## Li2GaC3 [P-3m1]
r2SCAN results
compression modulus: 80 GPa

## Al9Co3Y2 [Cmcm, orthorhombic]
r2SCAN results
compression modulus: 120 GPa

## Zr3V3O [Fd-3m]
r2SCAN results
compression modulus: 136 GPa

## MoKF7 [R3, rhombohedral]
r2SCAN+rVV10 results
compression modulus: 27 GPa